Calculated properties

Q: What does PBEsol give for a free-standing 2D crystal of gallium telluride (ε_yy = +4%, other strain components zero, y in-plane and ⊥ shortest lattice vector)?
A: The electron effective mass is 0.21 m0.